We ran DFT-PBEsol on La2Mg [I4/mmm] and found that its volume per atom is 31.3 Å³ per atom.